Simulation summary

SrMoO4(112) with a PbTe(100) overlayer
functional: r2SCAN+rVV10
work per unit area to separate the interface into two free surfaces: 0.395 J m⁻²
shortest film–substrate distance: 2.81 angstrom
interfacial dipole energy: 0.0132 eV

MgO2H2(0001) with a GaS(0001) overlayer
functional: r2SCAN+rVV10
work per unit area to separate the interface into two free surfaces: 0.225 J m⁻²
shortest film–substrate distance: 2.43 angstrom
interfacial dipole energy: 0.115 eV

BaI2(001) with a CdTe(111)A overlayer, fit 2
functional: r2SCAN+rVV10
work per unit area to separate the interface into two free surfaces: 0.318 J m⁻²
shortest film–substrate distance: 2.98 angstrom
interfacial dipole energy: 0.175 eV

Si(100) with a CaS(100) overlayer, fit 3
functional: r2SCAN+rVV10
work per unit area to separate the interface into two free surfaces: 0.749 J m⁻²
shortest film–substrate distance: 2.33 angstrom
interfacial dipole energy: -1.93 eV

Si3Ge(112) [diamond structure (110)] with a ZnSiAs2(110) overlayer
functional: r2SCAN+rVV10
work per unit area to separate the interface into two free surfaces: 2.45 J m⁻²
shortest film–substrate distance: 2.34 angstrom
interfacial dipole energy: -0.217 eV

Fe3Al2Si4(010) with an Ir(111) overlayer
functional: r2SCAN+rVV10
work per unit area to separate the interface into two free surfaces: 4.79 J m⁻²
shortest film–substrate distance: 2.34 angstrom
contact potential difference (CPD): 0.501 eV

Ba2ZrS4(001) with a hexagonal CdS(11-20) overlayer
functional: r2SCAN+rVV10
work per unit area to separate the interface into two free surfaces: 0.887 J m⁻²
shortest film–substrate distance: 2.63 angstrom
interfacial dipole energy: 2.07 eV

Pnma Mg2SiO4(100) on I4/mmm Ca4As2O(001)
functional: r2SCAN+rVV10
work per unit area to separate the interface into two free surfaces: 1.47 J m⁻²
shortest film–substrate distance: 2.32 angstrom
interfacial dipole energy: -1.41 eV

F-43m ZnSe(110) on F-43m CdTe(110)
functional: r2SCAN+rVV10
work per unit area to separate the interface into two free surfaces: 0.149 J m⁻²
shortest film–substrate distance: 2.74 angstrom
interfacial dipole energy: 0.238 eV

Rb2ZnCl4(001) with a Pt(110) overlayer
functional: r2SCAN+rVV10
remark: this method failed a lab check: work of separation
work per unit area to separate the interface into two free surfaces: 0.633 J m⁻²

Cu(001) on Mo2N(101) (anti-anatase structure)
functional: r2SCAN+rVV10
reversible work per unit area to separate the interface into two free surfaces: 2.90 J m⁻²
Wad (capped at 2γ_metal): 2.90 J m⁻²
equilibrium contact angle: 64.0 deg
metal–substrate distance: 1.67 angstrom

GeS(100) with a Ge2Sb2Te5(0001) overlayer
functional: r2SCAN+rVV10
work per unit area to separate the interface into two free surfaces: 0.327 J m⁻²
shortest film–substrate distance: 3.65 angstrom
interfacial dipole energy: -0.0250 eV

NbO(100) with a Ta2C(01-11) overlayer
functional: r2SCAN+rVV10
work per unit area to separate the interface into two free surfaces: 4.32 J m⁻²
shortest film–substrate distance: 2.25 angstrom
contact potential difference (CPD): 1.09 eV

MoP(10-11) with a LaSe(100) overlayer
functional: r2SCAN+rVV10
work per unit area to separate the interface into two free surfaces: 2.42 J m⁻²
shortest film–substrate distance: 2.70 angstrom
contact potential difference (CPD): -2.08 eV

GaSb(110) with a NbP(101) overlayer
functional: r2SCAN+rVV10
remark: this method failed a lab check: work of separation
work per unit area to separate the interface into two free surfaces: 1.65 J m⁻²

Si(111) with a Fe(111) overlayer
functional: r2SCAN+rVV10
remark: this method failed a lab check: work of separation
work per unit area to separate the interface into two free surfaces: 4.92 J m⁻²

Pnma SrHfO3(001) on Fm-3m ThO2(110)
functional: r2SCAN+rVV10
work per unit area to separate the interface into two free surfaces: 1.38 J m⁻²
shortest film–substrate distance: 2.37 angstrom
interfacial dipole energy: 1.45 eV

ZrSiO4(110) with a monoclinic Ga2O3(100) overlayer
functional: r2SCAN+rVV10
work per unit area to separate the interface into two free surfaces: 0.934 J m⁻²
shortest film–substrate distance: 1.95 angstrom
interfacial dipole energy: -0.116 eV

I4/mmm In(101) on P63/mmc SrIn2P2(0001)
functional: r2SCAN+rVV10
remark: this method failed a lab check: work of separation
work per unit area to separate the interface into two free surfaces: 1.28 J m⁻²

W(110)/Ti-terminated Ti2AlN(0001)
functional: r2SCAN+rVV10
reversible work per unit area to separate the interface into two free surfaces: 6.26 J m⁻²
Wad (capped at 2γ_metal): 6.26 J m⁻²
equilibrium contact angle: 53.2 deg
metal–substrate distance: 2.33 angstrom

SrMoO4(001) with a SrWO4(001) overlayer
functional: r2SCAN+rVV10
work per unit area to separate the interface into two free surfaces: 1.37 J m⁻²
shortest film–substrate distance: 2.56 angstrom
interfacial dipole energy: 0.0192 eV

ZrN(100) with a TaS2(0001) overlayer
functional: r2SCAN+rVV10
work per unit area to separate the interface into two free surfaces: 2.02 J m⁻²
shortest film–substrate distance: 2.63 angstrom
contact potential difference (CPD): 3.94 eV

F-43m ZnSe(110) on Pm-3m BaSnO3(110)
functional: r2SCAN+rVV10
work per unit area to separate the interface into two free surfaces: 1.18 J m⁻²
shortest film–substrate distance: 1.99 angstrom
interfacial dipole energy: 1.32 eV

CaMg2N2(10-11) with a SrMg2N2(10-11) overlayer, fit 3
functional: r2SCAN+rVV10
work per unit area to separate the interface into two free surfaces: 2.06 J m⁻²
shortest film–substrate distance: 2.14 angstrom
interfacial dipole energy: -0.556 eV

RbYS2(10-11) with a KF(100) overlayer
functional: r2SCAN+rVV10
work per unit area to separate the interface into two free surfaces: 0.243 J m⁻²
shortest film–substrate distance: 2.77 angstrom
interfacial dipole energy: 0.369 eV

Pd3P2S8(0001) with a PbI2(0001) [4H polytype] overlayer
functional: r2SCAN+rVV10
work per unit area to separate the interface into two free surfaces: 0.0795 J m⁻²
shortest film–substrate distance: 3.47 angstrom
interfacial dipole energy: 0.0137 eV

W(110) on HfO2(100) (polar orthorhombic hafnia structure)
functional: r2SCAN+rVV10
remark: this method failed a lab check: a work of adhesion's change between two substrates
reversible work per unit area to separate the interface into two free surfaces: 2.09 J m⁻²
Wad (capped at 2γ_metal): 2.09 J m⁻²
equilibrium contact angle: 118 deg

ZnTe(100) with a TaIr3(100) overlayer
functional: r2SCAN+rVV10
remark: this method failed a lab check: work of separation
work per unit area to separate the interface into two free surfaces: 2.61 J m⁻²

Fm-3m NaBr(100) on I4/mcm Ba3TiS5(001)
functional: r2SCAN+rVV10
work per unit area to separate the interface into two free surfaces: 0.336 J m⁻²
shortest film–substrate distance: 2.69 angstrom
interfacial dipole energy: -0.151 eV

Fd-3m TiW(100) [bcc (100)] on Fm-3m TaC(100)
functional: r2SCAN+rVV10
work per unit area to separate the interface into two free surfaces: 5.15 J m⁻²
shortest film–substrate distance: 2.05 angstrom
contact potential difference (CPD): 0.294 eV

Fm-3m Pt(100) on P42/nmc Nb4O5(101), fit 3
functional: r2SCAN+rVV10
work per unit area to separate the interface into two free surfaces: 3.62 J m⁻²
shortest film–substrate distance: 2.43 angstrom
contact potential difference (CPD): 2.56 eV

Cmcm CaAg(010) on R-3m Cs2O(0001)
functional: r2SCAN+rVV10
remark: this method failed a lab check: work of separation
work per unit area to separate the interface into two free surfaces: 0.230 J m⁻²